Simulation summary

compound & case & theory & remark & result \\
\hline
MoO2Br2* + Si* -> MoO2Br* + SiBr* on Mo (110) & - & RPBE//rev-vdW-DF2 & a lower path, on which other bonds change too, may exist & activation energy Ea (reference: reactants adsorbed separately) 0.87 eV \\
CH2CHCH* → CHCHCH* + H* on Al/Rh-terminated RhAl(110) & - & RPBE//rev-vdW-DF2 & not checked against measurements & ΔrE for separately adsorbed species 0.14 eV \\
the gas-phase dissociative ionization e⁻ + CoI(CO)3 → CoI(CO)2 + CO⁺ + 2 e⁻ & - & PBE0-D3(BJ)//ωB97X-D3(BJ) & not checked against measurements; a ground state's spin is unsure & thermodynamic threshold (T = 0 K) 15.01 eV \\
gaseous CH3CF=CH2 & name: 2-fluoropropene & ωB97M-V//ωB97X-D3(BJ) & - & VIE 9.79 eV; first adiabatic ionization energy 9.40 eV \\
thermal ALD of Rh on Rh(111) using CpRh(C2H4)2 followed by N2O & doses: 10 Pa for 2 s then 100 Pa for 10 s, with 5 s purges & a mean-field microkinetic model on rev-vdW-DF2 (worse than guessing on published processes) & this model missed its lab check; the model has no sink for the precursor's carbon, so any that stays limits growth; no growth of Rh, with solid C favoured; that may be false, as this functional puts deposition too far uphill; not yet steady & net growth per cycle of rhodium at a deposition temperature of 100 °C 0.00 atoms/nm² \\
the first transition state in the aqueous cleavage of the Si-O bond of Si(OH)3-OSiH3 (a cluster model of SiO2) by H3PO4 & 3 further explicit waters, etchant at 1 mol/L, associative path; at this point: Si-O forms & B3LYP-D4/C-PCM & - & Si–O_LG distance (LG: leaving group) 1.667 angstrom; imaginary frequency magnitude 121 cm⁻¹; incipient Si–O bond length 2.229 angstrom; bond angle between the attacking and departing groups 179 ° \\
amorphous Ga-Zn oxide (Ga:Zn = 1:1) & O atom (bonded to 4 Zn at 1.93 to 2.01 Å), defect-free, quenched sample 2 & r2SCAN & such values missed their lab check; a learned potential made the glass & ¹⁷O quadrupolar coupling constant C_Q 1.71 MHz; EFG asymmetry parameter η 0.89 \\
substrate-free HfO2 film 2 cation layers thick, cut parallel to the (211) plane of the antipolar Pbca crystal & Miller indices referred to a 10.0 × 5.2 × 5.0 Å cell, clean surface & r2SCAN+rVV10 & the same calculation in HSE06 missed its lab check; the k-mesh can miss a band edge & ionisation potential from the bulk valence band maximum averaged over the two faces 7.47 eV \\
reaction OsO2Cl2(g) + e⁻ → OsO2Cl⁺(g) + Cl(g) + 2e⁻ & - & r2SCAN-D4//ωB97X-D3(BJ) & not checked against measurements & thermodynamic threshold (T = 0 K) 12.40 eV \\
cyclo[CH(SiH3)CHCHCHCH] adsorbed on Ru/Si-terminated CsCl-type RuSi(110) & - & detailed balance with unit sticking on r2SCAN+rVV10//rev-vdW-DF2 & the same calculation in rev-vdW-DF2 missed its lab check on binding energies & log10 k_des(200 °C) in s⁻¹ -9.1; log10 k_des(300 °C) in s⁻¹ -4.1; log10 k_des(400 °C) in s⁻¹ -0.6 \\
the gas-phase dissociative ionization e⁻ + CHClI2 → CHI2 + Cl⁺ + 2 e⁻ & - & r2SCAN-D4//ωB97X-D3(BJ) & - & thermodynamic threshold (T = 0 K) 15.97 eV \\
two-atom system of uncharged B and Sb in free space & lowest electronic state found, relative to the separated-atom limit & scalar-relativistic LDA & not checked against measurements & potential energy of interaction with the atoms 0.9 Å apart 71.51 eV; potential energy of interaction with the atoms 1 Å apart 45.52 eV; potential energy of interaction with the atoms 1.1 Å apart 28.86 eV; potential energy of interaction with the atoms 1.2 Å apart 17.68 eV; potential energy of interaction with the atoms 1.3 Å apart 10.02 eV; potential energy of interaction with the atoms 1.4 Å apart 4.792 eV \\
a-SiO2 with an OH site density of 4.1 sites/nm² & tricarbonyl(2,3-dimethylbutadiene)ruthenium adsorbed on a full inhibitor layer of acetic acid (bound by AcOH + OH* → C2H3O2* + H2O; 3.4 per nm²), less one molecule per cell,, lateral cell area: 1.45 nm² & optB88-vdW//r2SCAN+rVV10 & not checked against measurements; one patch of a glass that a learned potential made; the slab has a lower form & non-dissociative adsorption energy (negative if bound) -0.97 eV \\
bare Ru(0001) slab & C atom (bonded to H and 2 C) of intact adsorbed pyridine, adsorbed at a surface density of 0.99 × 10¹⁴ per cm² & RPBE ΔSCF on r2SCAN+rVV10 geometries & not checked against measurements & core-level C 1s binding-energy shift (relative to C bonded to H and 2 C in gaseous pyridine, 1.39 and 1.39 Å from its heavy neighbours, after adding the adsorbate-free surface's work function) -1.51 eV \\
dissociation step *CNC(CH2)NC → *CNCNC + *CH2 on the (111) facet of Ni & - & r2SCAN+rVV10//rev-vdW-DF2 & the same calculation in rev-vdW-DF2 missed its lab check & ETS − EIS, with the adsorbed reactant as initial state 1.80 eV \\
amorphous InGaZnO4 of low density (5.53 g/cm³) & O vacancy holding one H (charge 0; as H on metal; the missing O was bonded to 1 In, 1 Ga and 2 Zn; nearest metals Ga at 1.9 Å, Zn at 2.0 Å, In at 2.2 Å, Zn at 2.7 Å and Ga at 3.5 Å) & HSE06 on r2SCAN geometries & not checked against measurements; a learned potential made the glass; it may ionize in a larger cell; this form is never the stable one in HSE06 & rms EPR linewidth ΔB_rms (whole pattern, In, Ga and H hyperfine structure) 706.2 mT; rms width of the whole ESR spectrum from In, Ga and H hyperfine coupling with the dominant nucleus omitted 21.5 mT; spin PR (fraction of the ~170-atom supercell) 0.025 \\